DFT results

Formula & Case & Theory & Remark & E$_t$ − E$_V$ (+2/+1, ML WS$_2$) [eV] & E$_t$ − E$_V$ (+1/-1, ML WS$_2$) [eV] \\
\hline
V_W near the a-HfO$_2$/1L-WS$_2$ interface & 3.1 Å inside the 1L-WS$_2$ from interface 2, site with 6 bonds to S & r2SCAN+rVV10 & one site in one model; the carrier is trapped on other atoms nearby; not converged with the cell's size; the same calculation in HSE06 missed its lab check & 0.52 & 0.36 \\